Simulation summary

rev-vdW-DF2 run on Rh(C2H4)2Cp adsorbed on Rh(111) precovered with 7.6 CO per nm², in-plane cell area 1.57 nm² (remark: this method missed its lab check on clean surfaces) finished: formation energy (against Rh(C2H4)2Cp(g)) = -2.17 eV, change in adsorbate binding energy from the clean surface (positive = weakened, negative = strengthened) = -0.77 eV
RPBE//rev-vdW-DF2 run on the reaction HCOOH* → HCOO* + H* on Mo(321) precovered with 1.2 C6H6 per nm², 1.67 nm² cell (remark: not checked against measurements) finished: reaction energy at infinite separation of the adsorbed species = -1.38 eV
HISS + transition-state theory with r2SCAN prefactors run on V_O filled by two H in amorphous In-Ga-O, In:Ga = 1:1, averaged over sites (remark: a learned potential made the glass; not checked against measurements; leaves out hops that are too fast for the theory, which lowers the mean) finished: log₁₀ Γ (Γ in s⁻¹), minimum-barrier H hop between metal sites, charge 0, T = 100 °C = -3.7, log₁₀ Γ (Γ in s⁻¹), minimum-barrier H hop between metal sites, charge 0, T = 250 °C = 1.1, log₁₀ Γ (Γ in s⁻¹), minimum-barrier H hop between metal sites, charge 0, T = 400 °C = 3.8
PBEsol on HSE06 geometries run on BN in F-43m, C on B's site next to C on N's site, charge +1, spin 1/2, about Cs symmetry, nucleus: C with 1 C at 1.50 Å and 3 B at 1.59 to 1.72 Å, part of the defect and with the most spin finished: A_iso(¹³C) = 8.77 MHz, dipolar ¹³C hyperfine coupling constant T (A∥ = a_iso + 2T) = 22.5 MHz, Voronoi atomic spin population ρ = 0.191 electrons